Sc5Ag4Zn in P4/mmm / PET-OMAD-S (machine-learned potential) / bulk elastic modulus: 83 GPa
Mn4PtPd2Ni3 in P4mm / DFT (PBEsol) / bulk elastic modulus: 175 GPa
Au2InSn in Cm / PET-OMat-S (machine-learned potential) / bulk elastic modulus: 64 GPa
Au3Cu in I4/mmm / hybrid DFT (HSE06) / bulk elastic modulus: 142 GPa
VS2H in R3m, keeping the NbS2H lattice / HSE06+D3(BJ) / bulk elastic modulus: 33 GPa
Ru2Co4Ag in R3m / MACE-MPA-0 (machine-learned potential) / bulk elastic modulus: 192 GPa
In5Ga3As8 in Pm / SevenNet-l3i5 (machine-learned potential) / bulk elastic modulus: 51 GPa
HfPd9Ga2 in P4/mmm / hybrid DFT (HSE06) / bulk elastic modulus: 170 GPa
FeSn4 in P4/mcc / HSE03 / bulk elastic modulus: 67 GPa
FeNi9Li2 in P4/mmm / PET-OMat-S (machine-learned potential) / bulk elastic modulus: 150 GPa
Y6CuAuAl4 in I4/mmm / DFT (r2SCAN) / bulk elastic modulus: 70 GPa
RuCo4Ga3 in P4/mmm / PET-OMat-S (machine-learned potential) / bulk elastic modulus: 181 GPa